Computed values

Compound, Symmetry, Functional, Result
Rh5SnB2, Immm, r2SCAN, ⟨V_Bader⟩(Rh) 14.9 Å3; ⟨V_Bader⟩(Sn) 16.3 Å3; ⟨V_Bader⟩(B) 6.5 Å3
SrCu₆Ga₄, P6̄m2, r2SCAN, ⟨V_Bader⟩(Sr) 17.6 Å3; ⟨V_Bader⟩(Cu) 14.6 Å3; ⟨V_Bader⟩(Ga) 16.1 Å3
Ba₆PtS₅, C2/m, r2SCAN+rVV10, ⟨V_Bader⟩(Ba) 27.5 Å3; ⟨V_Bader⟩(Pt) 40.1 Å3; ⟨V_Bader⟩(S) 37.0 Å3
Sr₃In₄Ge₂, C2/m, r2SCAN, ⟨V_Bader⟩(Sr) 20.7 Å3; ⟨V_Bader⟩(In) 31.3 Å3; ⟨V_Bader⟩(Ge) 34.8 Å3